Computed values

formula	symmetry	case	method	remark	result
As2Si3O9	No. 176	two-dimensional (2D) nanosheet, 2-layer stack	PBE+D3(BJ)	-	mean distance to the nearest neighbour 1.659 Å; height between the outermost atoms 9.138 Å; mean spacing of the layers 4.705 Å
(100)-oriented YAgSb2 surface	No. 129	thickness t = 6.4 Å	DFT-PBEsol	-	mean distance to the nearest neighbour 2.924 Å; distance between the film's outermost nuclei 4.824 Å; shortest distance between two atoms 2.746 Å
(110)-oriented B2 CoTi surface	No. 221	thickness t = 6.3 Å	DFT-PBE	-	mean distance to the nearest neighbour 2.499 Å; distance between the film's outermost nuclei 4.292 Å; shortest distance between two atoms 2.405 Å
(100)-oriented Ni2InBi surface	No. 31	thickness t = 4.0 Å	DFT-PBEsol	-	mean distance to the nearest neighbour 2.500 Å; distance between the film's outermost nuclei 3.595 Å; shortest distance between two atoms 2.455 Å
LaCu2	P6/mmm	(11-20) surface, 6.4 Å film	DFT-PBEsol	-	mean distance to the nearest neighbour 2.611 Å; distance between the film's outermost nuclei 4.130 Å; shortest distance between two atoms 2.407 Å
Ta3MoCo2	Fmm2	(110) surface, 4.2 Å film	DFT-PBEsol	-	mean distance to the nearest neighbour 2.468 Å; distance between the film's outermost nuclei 2.927 Å; shortest distance between two atoms 2.438 Å
ZrI2	Pmn21	sheet, 2 layers	r2SCAN+rVV10	-	mean distance to the nearest neighbour 2.938 Å; height between the outermost atoms 11.96 Å; mean spacing of the layers 7.548 Å
Au4PbGe	No. 119	-	DFT (r2SCAN)	doubtful: the k-mesh, or the interpolation on it, may be too coarse	mean distance to the nearest neighbour 2.934 Å